Computed values

## AlP (F-43m), Zn on Al's site at the Al core of the 30° Shockley partial, Burgers vector 1/6⟨112⟩, line along ⟨110⟩, glide plane (111), core structure: glide set, with its core atoms paired along the line, one defect per 15.5 Å of line
HSE06 on r2SCAN geometries results
remark: not checked against measurements; includes the potential of a charged line, which depends on the cell
charge transition level ε(+1/-1) at the dislocation core, relative to the bulk VBM: 1.88 eV

## ZnSe (F-43m) with Al on 3.12% of the Zn sites (6.9×10²⁰ cm⁻³), periodic array of neutral dopants, at the undoped r2SCAN lattice, no spin-orbit coupling
LAK on r2SCAN geometries results
remark: not checked against measurements
Fermi velocity relative to that of the undoped band, corrected for supercell zone folding: 0.98
spectral weight of the band crossing E_F after unfolding: 96 %
relative Al weight in the band's Fermi-surface states: 3.1 %
projected weight of the undoped band on the atom to be replaced, at the Fermi surface: 1.4 %